Calculated properties

According to rev-vdW-DF2, *CH₃CH(CH₃)CH(CH₃)CH₃ → *CH₃CH(CH₃)C(CH₃)CH₃ + *H over Ru(101̄1) (remark: this method missed its lab check) has a forward barrier E_a,fwd, referenced to the adsorbed reactant of 0.77 eV and an apparent activation barrier, referenced to the gas-phase reactant of 0.01 eV.